Calculated properties

TM gives the neutral H vacancy (V_{H}) (2-fold site) in Rb2CrH5 (P4/mmm) (relative to the pure elements, supercell of 32 atoms) (remark: not the ground state; doubtful: it includes the strain energy of another functional's geometry) a formation energy E_f of 1.05 eV. BLYP predicts that a neutral Ni vacancy (next to 6 Al, 4 Ni and 2 Ti) in TiMoNi2Al4 (Pmm2) (32-atom cell, from the pure elements) (remark: doubtful: it includes the strain energy of another functional's geometry) has a formation energy E_f of 0.86 eV.